Calculations on the Va_Pt^× defect (site 1 of 4) in ordered PtGe0.5Si0.5 (Pmc21, no. 26) (32-atom cell) with DFT-r2SCAN yield a mean outward displacement of first-shell atoms from the defect site of -0.106 Å and a displacement d_max of the most displaced host atom of 0.261 Å.
With DFT-r2SCAN, we obtain for the Va_Ca^× defect in CaCu4In (F-43m, no. 216) (24-atom cell) a mean outward displacement of first-shell atoms from the defect site of -0.095 Å and a displacement d_max of the most displaced host atom of 0.367 Å.
With DFT-PBEsol, we obtain for the Fe_Ni^× defect in Mn3Fe3PtNi (P4mm, no. 99) (32-atom cell) (remark: doubtful) a mean outward displacement of first-shell atoms from the defect site of -0.012 Å and a displacement d_max of the most displaced host atom of 0.027 Å.
Calculations on the Va_Pt^× defect (site 5 of 5) in ScPt12Sn3 (P4/mmm, no. 123) (32-atom cell) with DFT-r2SCAN yield a mean outward displacement of first-shell atoms from the defect site of -0.042 Å and a displacement d_max of the most displaced host atom of 0.115 Å.
With DFT-r2SCAN, we obtain for a neutral In-on-Al antisite (site 2 of 2) in In2Al3P5 (I-4m2) (30-atom cell) a mean outward displacement of first-shell atoms from the defect site of 0.141 Å and a displacement d_max of the most displaced host atom of 0.141 Å.
Calculations on the Va_Te^× defect (next to 1 Ga and 5 In) in ordered In0.625Ga0.375Te (I4/mmm, no. 139) (32-atom cell) with DFT-r2SCAN yield a mean outward displacement of first-shell atoms from the defect site of -0.204 Å and a displacement d_max of the most displaced host atom of 1.199 Å.
With DFT-r2SCAN, we obtain for the Ga_In^× defect (site 1 of 2) in ordered In0.75Ga0.25P (I-42m, no. 121) (32-atom cell) a mean outward displacement of first-shell atoms from the defect site of -0.132 Å and a displacement d_max of the most displaced host atom of 0.133 Å.
With DFT-r2SCAN, we obtain for the Hg_S^× defect (next to 2 Hg and 4 Mg) in ordered Mg0.75Hg0.25S (Cmmm, no. 65) (32-atom cell) a mean outward displacement of first-shell atoms from the defect site of 0.213 Å and a displacement d_max of the most displaced host atom of 0.348 Å.
With DFT-PBEsol, we obtain for the Va_Te^× defect (site 2 of 3) in ordered ZnS0.375Se0.25Te0.375 (Pm, no. 6) (32-atom cell) a mean outward displacement of first-shell atoms from the defect site of -0.320 Å and a displacement d_max of the most displaced host atom of 0.707 Å.
With DFT-PBEsol, we obtain for a neutral Hg-on-Te antisite (site 4 of 6) in Cd3HgZn2Te6 (P3m1) (36-atom cell) a mean outward displacement of first-shell atoms from the defect site of 0.020 Å and a displacement d_max of the most displaced host atom of 0.231 Å.
Calculations on a neutral Mn-on-Ge antisite in YMnGeO5 (P-1) (32-atom cell) with DFT-r2SCAN yield a mean outward displacement of first-shell atoms from the defect site of 0.084 Å and a displacement d_max of the most displaced host atom of 0.385 Å.
Calculations on a neutral I vacancy (2-fold site) in Zn3PBrI2 (Pm) (28-atom cell) with DFT-HSE06 yield a mean outward displacement of first-shell atoms from the defect site of 0.028 Å and a displacement d_max of the most displaced host atom of 0.553 Å.
Calculations on the Va_O^× defect in Ba6Bi3O2 (I4/mmm, no. 139) (33-atom cell) with DFT-r2SCAN yield a mean outward displacement of first-shell atoms from the defect site of 0.264 Å and a displacement d_max of the most displaced host atom of 0.387 Å.
Calculations on the Va_Al^× defect (site 1 of 5) in ordered Ga0.125Al0.875N (Amm2, no. 38) (48-atom cell) with DFT-r2SCAN yield a mean outward displacement of first-shell atoms from the defect site of 0.138 Å and a displacement d_max of the most displaced host atom of 0.327 Å.
With DFT-r2SCAN, we obtain for the Va_Nb^× defect in Sr2FeNbO6 (P21/c, no. 14) (40-atom cell) (remark: not the ground state) a mean outward displacement of first-shell atoms from the defect site of 0.202 Å and a displacement d_max of the most displaced host atom of 0.347 Å.
Calculations on the P_Hg^× defect in SrCaHgP2 (Cmc21, no. 36) (30-atom cell) with DFT-r2SCAN yield a mean outward displacement of first-shell atoms from the defect site of -0.063 Å and a displacement d_max of the most displaced host atom of 0.314 Å.
Calculations on a neutral O vacancy (next to 2 Ru) in RuWO5 (Pmma) (28-atom cell) with DFT-r2SCAN yield a mean outward displacement of first-shell atoms from the defect site of 0.080 Å and a displacement d_max of the most displaced host atom of 0.186 Å.
Calculations on the Hf_Ti^× defect in Hf2Ti2CN3 (P4/mmm, no. 123) (32-atom cell) with DFT-r2SCAN yield a mean outward displacement of first-shell atoms from the defect site of 0.021 Å and a displacement d_max of the most displaced host atom of 0.040 Å.
With DFT-r2SCAN, we obtain for the Va_C^× defect (next to 1 Mo, 2 Nb and 3 Ta) in Ta4NbMo2C7 (Cm, no. 8) (42-atom cell) a mean outward displacement of first-shell atoms from the defect site of 0.103 Å and a displacement d_max of the most displaced host atom of 0.179 Å.
With DFT-r2SCAN, we obtain for a neutral In vacancy (5-fold site) in BaAuIn3 (I4mm) (25-atom cell) a mean outward displacement of first-shell atoms from the defect site of -0.063 Å and a displacement d_max of the most displaced host atom of 0.265 Å.
With DFT-r2SCAN, we obtain for the Va_Ti^× defect in Sr2TiTaO6 (Fm-3m, no. 225) (40-atom cell) a mean outward displacement of first-shell atoms from the defect site of 0.092 Å and a displacement d_max of the most displaced host atom of 0.255 Å.
With DFT-r2SCAN, we obtain for the Va_Ge^× defect (site 3 of 6) in SnGe6 (R-3m, no. 166) (42-atom cell) a mean outward displacement of first-shell atoms from the defect site of -0.252 Å and a displacement d_max of the most displaced host atom of 0.382 Å.
Calculations on the Va_Ag^× defect (site 1 of 2) in PdAg2 (Pnma, no. 62) (36-atom cell) with DFT-r2SCAN yield a mean outward displacement of first-shell atoms from the defect site of -0.037 Å and a displacement d_max of the most displaced host atom of 0.168 Å.
With DFT-r2SCAN, we obtain for the Va_O^× defect in Sr3InO (Pm-3m, no. 221) (40-atom cell) a mean outward displacement of first-shell atoms from the defect site of 0.152 Å and a displacement d_max of the most displaced host atom of 0.152 Å.